DFT results

As measured, unstrained TiO2 (anatase, I41/amd) has a smallest direct gap of 3.5 eV. When anatase (titanium dioxide) (+1.6% biaxial strain in the (100) plane, other dimensions held) is calculated with B3LYP, the calculated minimum direct band gap is 4.058 eV.